Task: estimate the TASK on r2SCAN geometries result for hexagonal GaN (P63mc) with B substituting for 6.25% of the Ga atoms (2.7×10²¹ cm⁻³) (periodic array of neutral dopants, at the undoped r2SCAN lattice, no spin-orbit coupling) (remark: not checked against measurements).
Answer: number of free charge carriers in the host bands per impurity atom 0.00